We ran r2SCAN+SOC on TaP (tantalum phosphide) (I41md) and found that its shear modulus (Hill average) is 125.1 GPa, its Young's modulus (Hill average) is 313.8 GPa, its elastic constant C11 is 372.7 GPa, its elastic constant C12 is 166.6 GPa, its elastic constant C13 is 136.4 GPa and its elastic constant C33 is 307.6 GPa.
We ran PET-OMat-S (machine-learned potential) on ZrTi2CoSi4 (Pm) and found that its shear modulus (Hill average) is 67.00 GPa and its Young's modulus (Hill average) is 172.5 GPa.
When HfSO5 (Pnma) is calculated with GGA-PBE, the shear modulus (Hill average) is 31.69 GPa and the Young's modulus (Hill average) is 86.40 GPa.
When C2N3TiZr4 (I4/mmm) is calculated with SevenNet-0 (machine-learned potential), the shear modulus (Hill average) is 122.6 GPa, the Young's modulus (Hill average) is 311.9 GPa, the elastic constant C11 is 384.3 GPa, the elastic constant C12 is 186.7 GPa, the elastic constant C13 is 108.4 GPa and the elastic constant C33 is 477.8 GPa.
We ran PET-OMAD-S (machine-learned potential) on AsGa3P2 (P3m1) and found that its shear modulus (Hill average) is 42.34 GPa, its Young's modulus (Hill average) is 106.5 GPa, its elastic constant C11 is 138.2 GPa, its elastic constant C12 is 45.96 GPa, its elastic constant C13 is 36.02 GPa and its elastic constant C33 is 147.7 GPa.
We ran GGA-PBEsol on As2Ga3P (P3m1) and found that its shear modulus (Hill average) is 46.36 GPa, its Young's modulus (Hill average) is 115.0 GPa, its elastic constant C11 is 143.4 GPa, its elastic constant C12 is 43.07 GPa and its elastic constant C13 is 34.67 GPa.
We ran GGA-PBE on AsCaIMg (Pmm2) and found that its shear modulus (Hill average) is 4.52 GPa, its Young's modulus (Hill average) is 12.75 GPa, its Poisson's ratio (Hill average) is 0.410, its longitudinal speed of sound in a polycrystal is 3.165 km/s and its transverse speed of sound in a polycrystal is 1.235 km/s.
When MgZn6Se7 (R3m) is calculated with PET-MAD-S 1.6+D3(BJ) (machine-learned potential), the shear modulus (Hill average) is 27.53 GPa, the Young's modulus (Hill average) is 71.76 GPa, the elastic constant C11 is 105.0 GPa, the elastic constant C12 is 41.74 GPa, the elastic constant C13 is 35.21 GPa and the elastic constant C33 is 113.6 GPa.
We ran PET-OMat-S (machine-learned potential) on Mg3PH3 (Pm-3m) and found that its shear modulus (Hill average) is 37.55 GPa, its Young's modulus (Hill average) is 91.05 GPa, its elastic constant C11 is 111.5 GPa, its elastic constant C12 is 23.42 GPa and its elastic constant C44 is 33.75 GPa.
When Ba6BiNa2O12Sb (R-3) is calculated with SevenNet-l3i5 (machine-learned potential), the shear modulus (Hill average) is 38.44 GPa, the Young's modulus (Hill average) is 98.94 GPa, the elastic constant C11 is 135.6 GPa, the elastic constant C12 is 62.61 GPa, the elastic constant C13 is 40.99 GPa and the elastic constant C33 is 137.9 GPa.
Experimentally, SrZrO3 (Pnma) has a Poisson's ratio of 0.25. Experimentally, SrZrO3 (perovskite, Pnma) has a Young's modulus of 170 GPa. We ran MACE-MPA-0 (machine-learned potential) on cubic strontium zirconate (Pm-3m) and found that its shear modulus (Hill average) is 87.84 GPa, its Young's modulus (Hill average) is 222.0 GPa, its elastic constant C11 is 315.9 GPa, its elastic constant C12 is 77.00 GPa, its elastic constant C44 is 71.38 GPa and its Poisson's ratio (Hill average) is 0.264.
When ordered AlAs0.5Sb0.5 (P3m1) is calculated with PET-OMat-S (machine-learned potential), the shear modulus (Hill average) is 31.60 GPa, the Young's modulus (Hill average) is 79.88 GPa, the elastic constant C11 is 101.2 GPa, the elastic constant C12 is 37.73 GPa, the elastic constant C13 is 28.14 GPa and the elastic constant C33 is 117.0 GPa.